Computed values

With DFT-PBEsol, we obtain for As substituting for N in Nb2CN (Cmc21) (1 in 8) a substitution energy of 3.97 eV.
Calculations on a La_Ca^{0} center (site 1 of 2) in tetragonal LaMg4Ca3 (P4/mmm, #123) (pure-element reservoirs, 32-atom supercell) with DFT (r2SCAN) yield a formation energy of -0.09 eV.
With DFT-PBEsol, we obtain for rhombohedral ordered CdS0.4Se0.6 (R3m, #160) a volume of 26.7 Å³/atom.
With vdW-DF-C09, we obtain for tetragonal In5RuY (P4/mmm, #123) a density of states within about 0.4 eV of the Fermi level of 0.418 states/eV per atom.
Calculations on LaRuNiGa2 (P4/nmm) with DFT-PBEsol yield a formation energy of -0.49 eV/atom.
Calculations on an orthorhombic WVGeSi3(010) slab (Amm2, #38) (slab thickness = 4.5 Å) with DFT (r2SCAN) yield a calculated band gap of 0.00 eV.
With DFT (r2SCAN), we obtain for a V_Sb^{0} center (site 1 of 3) in tetragonal AgPd3Ca2Sb4 (P-4m2, #115) (pure-element reservoirs, 30-atom supercell) a formation energy of 0.84 eV.
Calculations on a V_C^{0} center (site 1 of 2) in monoclinic Al3Ti2Hf4C3 (C2/c, #15) (calculated in a cell of 24 atoms) with DFT (LDA) yield a density of states within about 0.4 eV of the Fermi level of 0.483 states/eV per atom.
Calculations on a neutral Zn vacancy in ZnP2O4H4 (Pmma) (44-atom cell) with r2SCAN+D3(BJ)-ATM yield a net spin moment of the cell of 1.997 μB and a largest spin moment on one atom of 0.315 μB.
With DFT-PBEsol, we obtain for a (101) film of Sr2YCu3O6 (about 11 Å thick (on the ordered crystal's own axes), with Zn for the outermost Cu) (remark: doubtful) a work function of 3.42 eV.
With DFT (r2SCAN), we obtain for a cubic InZnScMg(110) slab (F-43m, #216) (slab thickness = 16.8 Å) a density of states within about 0.2 eV of the Fermi level of 0.412 states/eV per atom.
With HSE12, we obtain for a tetragonal NiLaSrO4(100) slab (I4mm, #107) (slab thickness = 7.6 Å) (remark: doubtful: this k-mesh is coarse for a metal) a work function of 3.86 eV.
Calculations on a monoclinic CuBa2P2O8(001) slab (C2/m, #12) (slab thickness = 6.6 Å) with DFT-PBEsol (remark: not the ground state) yield an electron affinity of 4.51 eV.
Calculations on a two-dimensional structure of monoclinic ordered Hf0.4Zr0.2Ti0.4S2 (C2/m, #12) (2 monolayers) with r2SCAN+D3(BJ) (remark: doubtful) yield a mean electron effective mass of 0.62 m_e.
Calculations on tetragonal Zn2Pd9Hf (P4/mmm, #123) with BEEF-vdW yield a density of states within about 0.4 eV of the Fermi level of 0.830 states/eV per atom.
With r2SCAN+D3(BJ), we obtain for a two-dimensional structure of triclinic ordered SnS0.5Se1.5 (P-1, #2) (1 ML) a formation energy of -0.40 eV/atom.